DFT results

rhombohedral AgBi₂IrO₆ (R3) by r²SCAN => density of states at the Fermi level with spin-orbit coupling 0.14 per eV per atom
Pd3Pb2Te2 (Pmmn) by r²SCAN => density of states at the Fermi level with spin-orbit coupling 0.25 per eV per atom
Ca3ScSn12 (P4/mmm) by r²SCAN => density of states at the Fermi level with spin-orbit coupling 0.33 per eV per atom
rhombohedral Li₄Cd₂Sn (R3̄m) by r²SCAN => density of states at the Fermi level with spin-orbit coupling 0.21 per eV per atom
Hf3RhN (Cmcm) by r²SCAN => density of states at the Fermi level with spin-orbit coupling 0.43 per eV per atom, cohesive energy E_c including the spin-orbit interaction 6.85 eV per atom
monoclinic Hf₂Ta₄C₃P₃ (C2/c) by r²SCAN => density of states at the Fermi level with spin-orbit coupling 0.23 per eV per atom, cohesive energy E_c including the spin-orbit interaction 7.25 eV per atom
rhombohedral Au₂GeTe (R3̄m) by r²SCAN => density of states at the Fermi level with spin-orbit coupling 0.45 per eV per atom
tetragonal MgHfZrAg (P4mm) by r²SCAN => density of states at the Fermi level with spin-orbit coupling 0.36 per eV per atom